Calculated properties

* SnGe2Si [Cm], Cm order with 50% unlike pairs: revTPSS (remark: doubtful: it includes the strain energy of another functional's geometry) energy relative to the Cm ordering with 62% unlike pairs 9.429 meV per atom